Simulation summary

trigonal PbLaSbO6 (P312, #149), +2% biaxial strain parallel to (11-20), zero out-of-plane strain by DD-RSH-CAM → calculated energy band gap 4.8 eV